Simulation summary

Crystal & Symmetry & Theory & Result \\
\hline
ordered ZrIBr$_{0.5}$Cl$_{0.5}$ & P1 & PET-OMat-S+D3(BJ) (machine-learned potential) & shear modulus (Hill average) 16.68 GPa; Young's modulus (Hill average) 41.45 GPa; highest zone-centre vibration of the computed cell 286.8 cm⁻¹; energy of mixing from ZrICl and ZrIBr in the Cm structure 2.048 meV/atom; Poisson's ratio (Hill average) 0.243 \\
Cd$_6$Se$_5$Te & P31m & bond-order (force field) & shear modulus (Hill average) 15.09 GPa; Young's modulus (Hill average) 40.55 GPa; elastic constant C11 64.09 GPa; elastic constant C12 33.12 GPa; elastic constant C13 30.49 GPa; elastic constant C33 72.98 GPa \\
ordered MgTe$_{0.5}$S$_{0.5}$ & Cmmm & PBEsol & shear modulus (Hill average) 9.00 GPa; Young's modulus (Hill average) 25.14 GPa; Poisson's ratio (Hill average) 0.396; longitudinal speed of sound in a polycrystal 4.168 km/s \\
Fe2Co2Ni & I4mm & EAM (force field) & shear modulus (Hill average) 50.63 GPa; Young's modulus (Hill average) 136.6 GPa; elastic constant C11 257.7 GPa; elastic constant C12 54.84 GPa; elastic constant C13 139.8 GPa; elastic constant C33 169.5 GPa \\
ordered PdPtNi$_2$Si$_{0.5}$Ge$_{1.5}$ & Pm & MACE-MPA-0 (machine-learned potential) & shear modulus (Hill average) 31.88 GPa; Young's modulus (Hill average) 89.78 GPa; highest zone-centre vibration of the computed cell 392.8 cm⁻¹; energy of mixing from PdPtNi2Ge2 and PdPtNi2Si2 in the P21/m structure -1.481 meV/atom; Poisson's ratio (Hill average) 0.408; longitudinal speed of sound in a polycrystal 4.321 km/s \\
SrCaHgP$_2$ & Cmc2$_1$ & MACE-MPA-0 (machine-learned potential) & shear modulus (Hill average) 27.70 GPa; Young's modulus (Hill average) 70.08 GPa; Poisson's ratio (Hill average) 0.265; longitudinal speed of sound in a polycrystal 4.113 km/s; transverse speed of sound in a polycrystal 2.325 km/s; elastic Debye temperature 262.3 K \\
ordered Cd$_{0.2}$Zn$_{0.8}$S$_{0.4}$Te$_{0.6}$ & Cm & PBEsol & shear modulus (Hill average) 24.39 GPa; Young's modulus (Hill average) 63.96 GPa; Poisson's ratio (Hill average) 0.311; longitudinal speed of sound in a polycrystal 4.057 km/s; transverse speed of sound in a polycrystal 2.124 km/s \\
LaCu$_2$O$_4$ & I4$_1$/a & MACE-MPA-0 (machine-learned potential) & shear modulus (Hill average) 45.19 GPa; Young's modulus (Hill average) 122.0 GPa; elastic constant C11 176.6 GPa; elastic constant C12 98.35 GPa; elastic constant C13 100.4 GPa; elastic constant C33 304.0 GPa \\
Li2MgSnSe3S & Pc & SevenNet-0 (machine-learned potential) & shear modulus (Hill average) 11.91 GPa; Young's modulus (Hill average) 31.40 GPa; highest zone-centre vibration of the computed cell 322.7 cm⁻¹; energy of mixing from Li2MgSnS4 and Li2MgSnSe4 in the Pc structure -1.694 meV/atom; Poisson's ratio (Hill average) 0.318; longitudinal speed of sound in a polycrystal 3.593 km/s \\
Nb$_3$Zr$_3$GeSi$_2$ & P$\bar{6}$2m & PET-MAD-S 1.6 (machine-learned potential) & shear modulus (Hill average) 67.42 GPa; Young's modulus (Hill average) 174.1 GPa; elastic constant C11 228.7 GPa; elastic constant C12 106.3 GPa; elastic constant C13 95.20 GPa; elastic constant C33 204.3 GPa \\
Y$_3$PtIn$_5$ & P$\bar{6}$2m & PET-OMat-S (machine-learned potential) & shear modulus (Hill average) 39.12 GPa; Young's modulus (Hill average) 98.42 GPa; elastic constant C11 109.6 GPa; elastic constant C12 42.32 GPa; elastic constant C13 50.27 GPa; elastic constant C33 105.1 GPa \\
HgZnSn2Sb4 & I-4 & PBEsol & shear modulus (Hill average) 20.34 GPa; Young's modulus (Hill average) 53.10 GPa; elastic constant C11 63.51 GPa; elastic constant C12 36.49 GPa; elastic constant C13 36.31 GPa \\